First-principles data

Crystal	System	Theory	Remark	Minimum S–Cu separation [Å]	Mean QTAIM charge of the S solute atoms [e]	Mean Voronoi cell volume of solute S [Å^3]
S segregated to the Σ75 (3 -4 0)/(2 -11 10) asymmetric grain boundary (52.2°) in fcc Cu	lowest configuration found in the search, areal density 4.17 solute atoms/nm²	DFT-r2SCAN	the solute changed the boundary's structure; a lower structure may exist	2.21	-0.77	13.6